Simulation summary

[r2SCAN + SOC] MgZnO2 (Pmc21), electrons: peak relaxation-time-normalized power factor at 300 K = 2.3 ×10¹⁰ W/(m K² s), peak relaxation-time-normalized power factor at 600 K = 6.3 ×10¹⁰ W/(m K² s), peak relaxation-time-normalized power factor at 900 K = 11 ×10¹⁰ W/(m K² s)
[r2SCAN + SOC] Ba3 Hf2 O9 Ti1 (P-3m1), mobile holes (h⁺): peak relaxation-time-normalized power factor at 300 K = 35 ×10¹⁰ W/(m K² s), peak relaxation-time-normalized power factor at 600 K = 59 ×10¹⁰ W/(m K² s), peak relaxation-time-normalized power factor at 900 K = 74 ×10¹⁰ W/(m K² s)
[r2SCAN + SOC] barium diselenite (BaSe2O5) (P2_1/c), mobile holes (h⁺) (remark: The holes are so heavy that they may hop rather than move in bands, which the calculation assumes): peak relaxation-time-normalized power factor at 300 K = 8.8 ×10¹⁰ W/(m K² s), peak relaxation-time-normalized power factor at 600 K = 15 ×10¹⁰ W/(m K² s), peak relaxation-time-normalized power factor at 900 K = 19 ×10¹⁰ W/(m K² s)
[r2SCAN + SOC] Au3 S3 Sb1 (R3c), mobile holes (h⁺): peak relaxation-time-normalized power factor at 300 K = 4.4 ×10¹⁰ W/(m K² s), peak relaxation-time-normalized power factor at 600 K = 12 ×10¹⁰ W/(m K² s), peak relaxation-time-normalized power factor at 900 K = 17 ×10¹⁰ W/(m K² s)
[r2SCAN + SOC] Ag2GeTe2S (Cmc21), electrons (remark: The undoped crystal's own electrons and holes change the coefficient by 10 μV/K or more up to 10¹⁹ per cm³ at 600 K and up to 10²⁰ at 900 K, and the second set's often at heavier doping and lower temperature too. Those values hang on the gap, and on giving electrons and holes the same relaxation time. r2SCAN usually makes a gap too narrow. HSE06 gives these bands a gap of 0.62 eV): peak relaxation-time-normalized power factor at 300 K = 8.1 ×10¹⁰ W/(m K² s), peak relaxation-time-normalized power factor at 600 K = 17 ×10¹⁰ W/(m K² s), peak relaxation-time-normalized power factor at 900 K = 22 ×10¹⁰ W/(m K² s)
[r2SCAN + SOC] Ba3TiSn2O9 (P-3m1), holes: peak relaxation-time-normalized power factor at 300 K = 33 ×10¹⁰ W/(m K² s), peak relaxation-time-normalized power factor at 600 K = 54 ×10¹⁰ W/(m K² s), peak relaxation-time-normalized power factor at 900 K = 64 ×10¹⁰ W/(m K² s)
[r2SCAN + SOC] Ga2 Rh2 Sr1 (Fddd), mobile holes (h⁺) (remark: The undoped crystal's own electrons and holes change the coefficient by 10 μV/K or more up to 10¹⁹ per cm³ at 300 K, up to 10²⁰ at 600 K and up to 10²¹ at 900 K, and the second set's often at heavier doping and lower temperature too. Those values, of which some even have their sign reversed, hang on the gap, and on giving electrons and holes the same relaxation time. HSE06 gives these bands a gap of 0.05 eV): peak relaxation-time-normalized power factor at 300 K = 40 ×10¹⁰ W/(m K² s), peak relaxation-time-normalized power factor at 600 K = 86 ×10¹⁰ W/(m K² s), peak relaxation-time-normalized power factor at 900 K = 87 ×10¹⁰ W/(m K² s)
[r2SCAN + SOC] cesium pertechnetate (CsTcO4) (Pnma), mobile holes (h⁺) (remark: The holes are so heavy that they may hop rather than move in bands, which the calculation assumes): peak relaxation-time-normalized power factor at 300 K = 6.4 ×10¹⁰ W/(m K² s), peak relaxation-time-normalized power factor at 600 K = 6.4 ×10¹⁰ W/(m K² s), peak relaxation-time-normalized power factor at 900 K = 6.0 ×10¹⁰ W/(m K² s)
[HSE06 + SOC] Bi3O3(AsO4) (R3m), electrons: peak relaxation-time-normalized power factor at 300 K = 17 ×10¹⁰ W/(m K² s), peak relaxation-time-normalized power factor at 600 K = 30 ×10¹⁰ W/(m K² s), peak relaxation-time-normalized power factor at 900 K = 37 ×10¹⁰ W/(m K² s)
[r2SCAN + SOC] barium peroxide (BaO2) (C2/c), electron transport: peak relaxation-time-normalized power factor at 300 K = 9.7 ×10¹⁰ W/(m K² s), peak relaxation-time-normalized power factor at 600 K = 31 ×10¹⁰ W/(m K² s), peak relaxation-time-normalized power factor at 900 K = 53 ×10¹⁰ W/(m K² s)
[r2SCAN + SOC] ordered CaMgGe0.5Si0.5 (P4mm), electron transport (remark: The undoped crystal's own electrons and holes change the coefficient by 10 μV/K or more up to 10¹⁸ per cm³ at 300 K, up to 10¹⁹ at 600 K and up to 10²⁰ at 900 K, and the second set's often at heavier doping and lower temperature too. Those values, of which some even have their sign reversed, hang on the gap, and on giving electrons and holes the same relaxation time. r2SCAN usually makes a gap too narrow. HSE06 gives these bands a gap of 0.45 eV): peak relaxation-time-normalized power factor at 300 K = 13 ×10¹⁰ W/(m K² s), peak relaxation-time-normalized power factor at 600 K = 38 ×10¹⁰ W/(m K² s), peak relaxation-time-normalized power factor at 900 K = 72 ×10¹⁰ W/(m K² s)
[r2SCAN + SOC] MgAgAs-type YAuPb, electron transport (remark: The undoped crystal's own electrons and holes change the coefficient by 10 μV/K or more up to 10²⁰ per cm³ at 300 K, up to 10²⁰ at 600 K and up to 10²⁰ at 900 K, and the second set's often at heavier doping and lower temperature too. Those values hang on the overlap, and on giving electrons and holes the same relaxation time. r2SCAN can close a real gap. HSE06 gives these bands no gap): (S²σ/τ)_max at T = 600 K subject to abs(S) ≥ 100 μV/K = 35 ×10¹⁰ W/(m K² s)
[r2SCAN + SOC] InGeO3 (C2/c), electrons: peak relaxation-time-normalized power factor at 300 K = 9.0 ×10¹⁰ W/(m K² s), peak relaxation-time-normalized power factor at 600 K = 21 ×10¹⁰ W/(m K² s), peak relaxation-time-normalized power factor at 900 K = 29 ×10¹⁰ W/(m K² s)
[HSE06 + SOC] Ge1 K2 O6 U1 (P4_2/m), mobile holes (h⁺) (remark: The holes are so heavy that they may hop rather than move in bands, which the calculation assumes): peak relaxation-time-normalized power factor at 300 K = 6.1 ×10¹⁰ W/(m K² s), peak relaxation-time-normalized power factor at 600 K = 9.2 ×10¹⁰ W/(m K² s), peak relaxation-time-normalized power factor at 900 K = 9.5 ×10¹⁰ W/(m K² s)
[r2SCAN + SOC] Ba4 O1 Sn2 (P2_1/m), electron transport (remark: The undoped crystal's own electrons and holes change the coefficient by 10 μV/K or more up to 10²⁰ per cm³ at 300 K, up to 10²⁰ at 600 K and up to 10²¹ at 900 K, and the second set's often at heavier doping and lower temperature too. Those values hang on the overlap, and on giving electrons and holes the same relaxation time. r2SCAN can close a real gap. HSE06 gives these bands no gap): peak relaxation-time-normalized power factor at 300 K = 8.5 ×10¹⁰ W/(m K² s), peak relaxation-time-normalized power factor at 600 K = 14 ×10¹⁰ W/(m K² s), peak relaxation-time-normalized power factor at 900 K = 15 ×10¹⁰ W/(m K² s)
[HSE06 + SOC] AgIn5S8 (F-43m), holes: peak relaxation-time-normalized power factor at 300 K = 41 ×10¹⁰ W/(m K² s), peak relaxation-time-normalized power factor at 600 K = 50 ×10¹⁰ W/(m K² s), peak relaxation-time-normalized power factor at 900 K = 54 ×10¹⁰ W/(m K² s)